Calculated properties

1. wurtzite AlN (space group P63mc), Si on Al's site next to interstitial N, charge +1, spin 1/2, about Cs symmetry, nucleus: Al with 4 N at 1.87 to 1.88 Å, 3.7 Å from the atom with the most spin, mean of 2 alike: r2SCAN on HSE06 geometries ²⁷Al CQ 2.42 MHz, Voronoi spin population of the atom 0.001 electrons
2. α-Al₂O₃ (space group R3̄c, no. 167), C-C pair (C_Al–C_O), charge 0, spin 1/2, about C1 symmetry, nucleus: Al with 5 O at 1.84 to 2.00 Å and 1 C at 2.06 Å, 2.06 Å from the atom with the most spin: r2SCAN on HSE06 geometries ²⁷Al CQ -2.69 MHz, Voronoi spin population of the atom 0.042 electrons